{"compound": "La2Ir2Ga", "space_group": "Immm", "method": "r²SCAN", "interband ε_2 at 3 eV": 17, "interband ε_2 at 5 eV": 8.7}
{"compound": "Ti-W-Sn compound Ti2WSn", "space_group": "P4/mmm, #123", "method": "r²SCAN", "interband ε_2 at 3 eV": 18, "interband ε_2 at 5 eV": 11}
{"compound": "Mg-Cu-Zn compound Mg2Cu2Zn", "space_group": "Immm, #71", "method": "r²SCAN", "interband ε_2 at 3 eV": 6.7, "interband ε_2 at 5 eV": 3.0}
{"compound": "La2SbO", "space_group": "P4/nmm, #129", "method": "r²SCAN+rVV10", "interband ε_2 at 0.5 eV": 8.6, "interband ε_2 at 0.75 eV": 3.4, "interband ε_2 at 1 eV": 4.1, "interband ε_2 at 1.25 eV": 5.4, "interband ε_2 at 1.5 eV": 5.1, "interband ε_2 at 2 eV": 3.2}
{"compound": "titanium palladium telluride TiPd9Te2", "space_group": "P4/mmm, #123", "method": "r²SCAN", "interband ε_2 at 0.5 eV": 82, "interband ε_2 at 0.75 eV": 48, "interband ε_2 at 1 eV": 31, "interband ε_2 at 1.25 eV": 24, "interband ε_2 at 1.5 eV": 29, "interband ε_2 at 2 eV": 28}
{"compound": "La2Au4SnGe3", "space_group": "P-4m2", "method": "r²SCAN", "interband ε_2 at 3 eV": 14, "interband ε_2 at 5 eV": 7.4}
{"compound": "dysprosium aluminum germanide Dy2AlGe2", "space_group": "P4/mbm, #127", "method": "r²SCAN", "interband ε_2 at 3 eV": 23, "interband ε_2 at 5 eV": 8.3}
{"compound": "La-Ta-Nb-Ir compound LaTaNbIr2", "space_group": "I-4m2, #119", "method": "r²SCAN", "interband ε_2 at 0.5 eV": 22, "interband ε_2 at 0.75 eV": 27, "interband ε_2 at 1 eV": 20, "interband ε_2 at 1.25 eV": 20, "interband ε_2 at 1.5 eV": 18, "interband ε_2 at 2 eV": 23}
{"compound": "scandium nickel germanide ScNi3Ge2", "space_group": "P6/mmm, #191", "method": "r²SCAN", "interband ε_2 at 3 eV": 14, "interband ε_2 at 5 eV": 10}
{"compound": "lanthanum iridium silicide LaIr2Si4", "space_group": "Pnma, #62", "method": "r²SCAN", "interband ε_2 at 0.5 eV": 36, "interband ε_2 at 0.75 eV": 22, "interband ε_2 at 1 eV": 17, "interband ε_2 at 1.25 eV": 15, "interband ε_2 at 1.5 eV": 13, "interband ε_2 at 2 eV": 15}
{"compound": "W-Rh-Pt compound WRhPt2", "space_group": "Pmmn, #59", "method": "r²SCAN", "interband ε_2 at 3 eV": 30, "interband ε_2 at 5 eV": 9.4}
{"compound": "strontium silver silicide SrAg2Si2", "space_group": "I4/mmm, #139", "method": "r²SCAN", "interband ε_2 at 0.5 eV": 15, "interband ε_2 at 0.75 eV": 14, "interband ε_2 at 1 eV": 16, "interband ε_2 at 1.25 eV": 11, "interband ε_2 at 1.5 eV": 9.1, "interband ε_2 at 2 eV": 6.5}
{"compound": "lanthanum palladium gold boride La2Pd6AuB", "space_group": "C2/m, #12", "method": "r²SCAN", "interband ε_2 at 3 eV": 11, "interband ε_2 at 5 eV": 7.4}
{"compound": "Ta-Ru-Rh compound Ta2Ru5Rh", "space_group": "Pbam, #55", "method": "r²SCAN", "interband ε_2 at 0.5 eV": 103, "interband ε_2 at 0.75 eV": 60, "interband ε_2 at 1 eV": 51, "interband ε_2 at 1.25 eV": 36, "interband ε_2 at 1.5 eV": 23, "interband ε_2 at 2 eV": 22}
{"compound": "Ti5NbGa4", "space_group": "P4/mmm", "method": "r²SCAN", "interband ε_2 at 0.5 eV": 47, "interband ε_2 at 0.75 eV": 47, "interband ε_2 at 1 eV": 40, "interband ε_2 at 1.25 eV": 40, "interband ε_2 at 1.5 eV": 32, "interband ε_2 at 2 eV": 23}
{"compound": "Sr2CuGe2Si", "space_group": "Fmmm, #69", "method": "r²SCAN", "interband ε_2 at 3 eV": 12, "interband ε_2 at 5 eV": 7.5}
{"compound": "MnAu3Zn4", "space_group": "I4/mmm", "method": "r²SCAN", "interband ε_2 at 3 eV": 14, "interband ε_2 at 5 eV": 4.4}
{"compound": "HfZrInC", "space_group": "P-3m1", "method": "r²SCAN", "interband ε_2 at 3 eV": 12, "interband ε_2 at 5 eV": 9.0}
{"compound": "Cr-Mn-Ru compound Cr2MnRu", "space_group": "P4mm, #99", "method": "r²SCAN", "interband ε_2 at 0.5 eV": 46, "interband ε_2 at 0.75 eV": 44, "interband ε_2 at 1 eV": 34, "interband ε_2 at 1.25 eV": 28, "interband ε_2 at 1.5 eV": 29, "interband ε_2 at 2 eV": 26}
{"compound": "bismuth indium sulfide BiIn2S4", "space_group": "Imma, #74", "method": "r²SCAN+rVV10", "interband ε_2 at 3 eV": 4.6, "interband ε_2 at 5 eV": 10}
{"compound": "magnesium palladium silicide Mg2Pd8Si", "space_group": "Immm, #71", "method": "r²SCAN", "interband ε_2 at 0.5 eV": 69, "interband ε_2 at 0.75 eV": 42, "interband ε_2 at 1 eV": 37, "interband ε_2 at 1.25 eV": 28, "interband ε_2 at 1.5 eV": 27, "interband ε_2 at 2 eV": 20}
{"compound": "La2Pd4AlSn", "space_group": "P-3m1", "method": "r²SCAN", "interband ε_2 at 0.5 eV": 83, "interband ε_2 at 0.75 eV": 36, "interband ε_2 at 1 eV": 20, "interband ε_2 at 1.25 eV": 11, "interband ε_2 at 1.5 eV": 8.0, "interband ε_2 at 2 eV": 8.0}
{"compound": "antiperovskite Co4N", "method": "r²SCAN", "interband ε_2 at 3 eV": 14, "interband ε_2 at 5 eV": 8.3}
{"compound": "Mo-Mn-Ir compound MoMn4Ir", "space_group": "F-43m, #216", "method": "r²SCAN", "interband ε_2 at 0.5 eV": 86, "interband ε_2 at 0.75 eV": 65, "interband ε_2 at 1 eV": 44, "interband ε_2 at 1.25 eV": 50, "interband ε_2 at 1.5 eV": 50, "interband ε_2 at 2 eV": 37}
{"compound": "Sr2NiO3F", "space_group": "I4mm, #107", "method": "r²SCAN+U", "interband ε_2 at 3 eV": 2.4, "interband ε_2 at 5 eV": 1.4}
{"compound": "WNiIr2", "space_group": "Pmmm", "method": "r²SCAN", "interband ε_2 at 0.5 eV": 84, "interband ε_2 at 0.75 eV": 51, "interband ε_2 at 1 eV": 37, "interband ε_2 at 1.25 eV": 32, "interband ε_2 at 1.5 eV": 35, "interband ε_2 at 2 eV": 37}
{"compound": "SrCaCuGe2Si", "space_group": "Fmmm, #69", "method": "r²SCAN", "interband ε_2 at 0.5 eV": 15, "interband ε_2 at 0.75 eV": 21, "interband ε_2 at 1 eV": 15, "interband ε_2 at 1.25 eV": 9.3, "interband ε_2 at 1.5 eV": 7.2, "interband ε_2 at 2 eV": 18}
{"compound": "gold bismuth antimonide Au4Bi3Sb", "space_group": "Pm-3m, #221", "method": "r²SCAN+rVV10", "interband ε_2 at 3 eV": 6.7, "interband ε_2 at 5 eV": 3.4}
{"compound": "Pd5AgAs", "space_group": "P4/mmm", "method": "r²SCAN", "interband ε_2 at 3 eV": 12, "interband ε_2 at 5 eV": 4.6}
{"compound": "Ti-Ru-Al compound TiRu4Al3", "space_group": "I4/mmm, #139", "method": "r²SCAN", "interband ε_2 at 0.5 eV": 53, "interband ε_2 at 0.75 eV": 29, "interband ε_2 at 1 eV": 19, "interband ε_2 at 1.25 eV": 14, "interband ε_2 at 1.5 eV": 13, "interband ε_2 at 2 eV": 9.6}
{"compound": "vanadium carbide V5C2", "space_group": "C2/c, #15", "method": "r²SCAN", "interband ε_2 at 0.5 eV": 84, "interband ε_2 at 0.75 eV": 63, "interband ε_2 at 1 eV": 53, "interband ε_2 at 1.25 eV": 43, "interband ε_2 at 1.5 eV": 34, "interband ε_2 at 2 eV": 27}
{"compound": "La-Au-In-Ga compound LaAu2InGa", "space_group": "P4/nmm, #129", "method": "r²SCAN", "interband ε_2 at 0.5 eV": 64, "interband ε_2 at 0.75 eV": 43, "interband ε_2 at 1 eV": 33, "interband ε_2 at 1.25 eV": 23, "interband ε_2 at 1.5 eV": 21, "interband ε_2 at 2 eV": 18}